Formula & System & Theory & Remark & Result \\
\hline
hydroxylated w-ZnO(101̄0), 3.0 OH_t + 3.0 OH_b + 3.0 H₂O per nm² & Ti atom (in C9H21O3Ti; bonded to 3 O, and to O of the surface) of the adsorbed product of the step O-H* + Ti(OiPr)4 → O-Ti(OiPr)3* + iPrOH, coverage 0.75 per nm² & HSE06 ΔSCF on r²SCAN+rVV10 geometries & its lab check passed, but had no case like this; its calibration, in a metal, may not carry over; the product may have lower forms; less sure, as electrons probably drifted into a level that the hole pulls down; less sure for a transition metal in a compound & core-level Ti 2p3/2 binding energy (from the vacuum level of the adsorbate-free surface, calibrated to one measured line) 461.56 eV \\
bare (001) surface of C54-TiSi₂ & surface Ti atom (bonded to 8 Si, and to F of the adsorbate; level with the adsorbate-free surface's top heavy atom) beside intact adsorbed CF3, coverage 0.64 per nm² & PBEsol ΔSCF on r²SCAN+rVV10 geometries & its lab check passed, but had no case like this; the thin slab distorts; the surface is metastable, as it has a lower form; its calibration, in a metal, may not carry over & core-level Ti 2p3/2 binding energy (from the Fermi level, calibrated to one measured line) 453.91 eV \\
bare alpha-Al₂O₃ (0001) & Ti atom (bonded to 4 I, and to 3 O of the surface) of intact adsorbed TiI4, coverage 0.73 per nm² & HSE06 ΔSCF on r²SCAN+rVV10 geometries & its lab check passed, but had no case like this; partly dissociated, with a bond stretched by over 18%; its calibration, in a metal, may not carry over; at best metastable, as a reacted form is lower; less sure, as electrons probably drifted into a level that the hole pulls down; less sure for a transition metal in a compound & core-level Ti 2p3/2 binding energy (from the vacuum level of the adsorbate-free surface, calibrated to one measured line) 462.61 eV \\
TiN(111), with a full layer of NH in the places of the next N & surface Ti atom (bonded to 3 N, and to N of the adsorbate; 0.7 Å above the adsorbate-free surface's top heavy atom) beside intact adsorbed NH2, coverage 1.08 per nm² & PBEsol ΔSCF on r²SCAN+rVV10 geometries & its lab check passed, but had no case like this; an idealized termination; its calibration, in a metal, may not carry over; at best metastable, as a reacted form is lower; a bond of the surface opens & core-level Ti 2p3/2 binding energy (from the Fermi level, calibrated to one measured line) 455.41 eV \\
hydroxyl-covered anatase TiO₂(001) with a terminal OH density of 4.7 × 10¹⁴ cm⁻² & surface Ti atom (bonded to 5 O, and to O of the adsorbate; 1.6 Å below the adsorbate-free surface's top heavy atom) beside intact adsorbed MeCHO, coverage 0.78 per nm² & HSE06 ΔSCF on r²SCAN+rVV10 geometries & the real surface's full reconstruction is left out; its calibration, in a metal, may not carry over; at best metastable, as a reacted form is lower; less sure for a transition metal in a compound & core-level Ti 2p3/2 binding energy (from the vacuum level of the adsorbate-free surface, calibrated to one measured line) 463.74 eV \\
monoclinic HfO2(010) between TiN(001) electrodes with 3.7 more O per nm² & Ti atom (bonded to 5 N at 2.02 to 2.21 Å and 1 H at 2.10 Å; bonded to the added H; in the electrode's outer plane) at H on O's site (2.0 Å into the monoclinic HfO2(010) from the electrode's outer plane) in a stack & r²SCAN ΔSCF & atoms' shifts narrowly missed their lab check; one small model of the interface & core-level Ti 2p3/2 binding energy (from the Fermi level, calibrated to one measured line) 455.27 eV; core-level Ti 2p binding-energy shift (relative to the mean line inside the electrode without the defect) 0.30 eV \\
orthorhombic Hf₀.₅Zr₀.₅O₂ sandwiched between two TiN(111) electrodes & Ti atom (bonded to 1 H at 1.79 Å, 3 N at 2.06 to 2.12 Å and 1 O at 2.54 Å; bonded to the added H; in the electrode's outer plane that the polarization points away from) at interstitial H (1.8 Å into the orthorhombic Hf0.5Zr0.5O2 from the electrode's outer plane that the polarization points away from) in a stack & LAK ΔSCF on r²SCAN geometries & atoms' shifts narrowly missed their lab check; one small model of the interface; the stack's own moments are left out & core-level Ti 2p3/2 binding energy (from the Fermi level, calibrated to one measured line) 454.65 eV; core-level Ti 2p binding-energy shift (relative to the mean line inside the electrode without the defect) -0.33 eV \\
m-ZrO₂(010) with TiN(001) top and bottom electrodes and 5.5 additional O atoms per nm² & Ti atom (bonded to 5 N at 1.98 to 2.47 Å, 1 O at 2.02 Å and 1 F at 2.05 Å; bonded to the added F; 0.3 Å outside the electrode's outer plane) at interstitial F (2.1 Å into the monoclinic ZrO2(010) from the electrode's outer plane) in a stack & LAK ΔSCF on r²SCAN geometries & atoms' shifts narrowly missed their lab check; one small model of the interface; includes a wider rearrangement of the stack & core-level Ti 2p3/2 binding energy (from the Fermi level, calibrated to one measured line) 456.15 eV; core-level Ti 2p binding-energy shift (relative to the mean line inside the electrode without the defect) 1.23 eV \\
amorphous Al2O3 between TiN(001) electrodes & Ti atom (bonded to 5 N at 2.03 to 2.14 Å and 1 O at 2.21 Å; bonded to the added O; 4.2 Å into the electrode from the electrode's outer plane) at O on N's site (4.2 Å into the electrode from the electrode's outer plane) in a stack & LAK ΔSCF on r²SCAN geometries & atoms' shifts narrowly missed their lab check; one small model of the interface; the stack has a lower, rebuilt form & core-level Ti 2p3/2 binding energy (from the Fermi level, calibrated to one measured line) 454.95 eV; core-level Ti 2p binding-energy shift (relative to the mean line inside the electrode without the defect) -0.10 eV \\
clean (0001) surface of titanium & surface Ti atom (bonded to 9 Ti, and to 2 Cl and W of the adsorbate; 0.3 Å above the adsorbate-free surface's top heavy atom; one of 2 alike) beside the adsorbed product of the step WCl5 → WCl4* + Cl*, coverage 0.84 per nm² & PBEsol ΔSCF on r²SCAN+rVV10 geometries & its lab check passed, but had no case like this; the product may have lower forms & core-level Ti 2p3/2 binding energy (from the Fermi level, calibrated to one measured line) 453.86 eV; core-level Ti 2p3/2 binding-energy shift (relative to the substrate's own line) 0.12 eV \\